| Formula | Symmetry | Functional | Result |
|---|---|---|---|
| Cu2ZnO4 | I41/a | DFT (r2SCAN) | mean electron mass 2.50 electron masses |
| Ce3N4 | R-3m | DFT (r2SCAN) | mean electron mass 21.00 electron masses |
| Ir6Zn5Ga | Immm | DFT (r2SCAN) | wavelength (dip in reflectance) 610 nm; reflectance (dip in reflectance) 33 % |
| SnSbTeSe2 | P21/m | r2SCAN+rVV10 | states at the Fermi level 0.33 per eV per atom |